[PBE+D3] MgSb2 (P2_1/m, no. 11) (remark: doubtful: it includes the strain energy of another functional's geometry): formation energy per atom = -0.10 eV per atom
[GGA-PBEsol] KIF4 (potassium tetrafluoroiodate) (I4/mcm, no. 140): formation energy per atom = -2.03 eV per atom
[r²SCAN] C2NbSi (P6_3mc, no. 186): formation energy per atom = 0.03 eV per atom
[PET-OMat-S (machine-learned potential)] Mn3NiPdPt (Pmm2, no. 25) (remark: not the ground state): formation energy per atom = -0.20 eV per atom
[DFT-LDA] Ag2HgO4Si (Pc, no. 7) (remark: doubtful: it includes the strain energy of another functional's geometry): formation energy per atom = -1.34 eV per atom
[GGA-PBEsol] chalcopyrite CuGaSe2 (I-42d): formation energy per atom = -0.46 eV per atom [measured: formation enthalpy -316.6 kJ/mol, or -0.8203 eV/atom]
[GGA-PBE] HfTaSe4 (P2/m) (remark: doubtful: it includes the strain energy of another functional's geometry): formation energy per atom = -1.02 eV per atom
[GGA-PBE] Mg6Se5Te (P3m1): formation energy per atom = -1.18 eV per atom
[PW91] SiC (silicon carbide) (P3m1, no. 156) (remark: doubtful: it includes the strain energy of another functional's geometry): formation energy per atom = -0.29 eV per atom [measured: SiC (phase not stated): formation enthalpy -65.3 kJ/mol (298 K, marked uncertain)]
[PET-OMAD-S (machine-learned potential)] Cd2LiGe (F-43m): formation energy per atom = -0.06 eV per atom
[GGA-PBE] FeLiNbO4 (Imma, no. 74), FM: formation energy per atom = -2.06 eV per atom
[r²SCAN] ZnCd3Se4 (P-43m): formation energy per atom = -0.77 eV per atom
[MACE-MPA-0 (machine-learned potential)] HfO9Pb3Ti2 (Cmmm, no. 65): formation energy per atom = -2.52 eV per atom
[GGA-PBEsol] Al6AsSb5 (Pm, no. 6): formation energy per atom = -0.15 eV per atom
[PET-MAD-S 1.6 (machine-learned potential)] ordered Cd0.8Hg0.2S (P3m1, no. 156): formation energy per atom = -0.71 eV per atom
[r2SCAN+D3(BJ)] HfZr2TaSe8 (C2/m): formation energy per atom = -1.38 eV per atom
[GGA-PBEsol] Ge3Ni4Pt3Si (P3m1, no. 156): formation energy per atom = -0.35 eV per atom
[BLYP] Ir6NiPt (P-6m2, no. 187) (remark: doubtful: it includes the strain energy of another functional's geometry): formation energy per atom = 0.23 eV per atom
[GGA-PBEsol] CS2Ta3 (Amm2, no. 38): formation energy per atom = -0.43 eV per atom
[GGA-PBEsol] CsCuCl3 (cesium copper trichloride) (P6_3/mmc, no. 194): formation energy per atom = -1.17 eV per atom
[WC] CaCuSnO4 (I4mm) (remark: doubtful: it includes the strain energy of another functional's geometry): formation energy per atom = -1.59 eV per atom
[GGA-PBE] O6SnTa3 (P6_3/mcm, no. 193) (remark: doubtful: it includes the strain energy of another functional's geometry): formation energy per atom = -2.21 eV per atom
[GGA-PBE] CrN3Ta2 (P-6, no. 174): formation energy per atom = -0.78 eV per atom
[GGA-PBE] rutile hafnium oxide (remark: doubtful: it includes the strain energy of another functional's geometry): formation energy per atom = -3.54 eV per atom [measured: HfO2 (monoclinic, P21/c): formation enthalpy -1113 kJ/mol (298 K)]